crystal & system & functional & remark & E$_{des}$ of the gaseous product [eV] \\
\hline
siloxane-terminated α-quartz SiO$_{2}$(0001), bare & etch step (*O)2SiF2 + HF(g) + H2O(g) → (*O)SiF3 + *OH + H2O(g) (HF breaking the Si-O back bond, with H2O as the proton's relay; once the site has reacted with 2 HF), supercell cross-section 1.44 nm² & r2SCAN+rVV10 & not checked against measurements; a better way to the gas may need less & 0.65 \\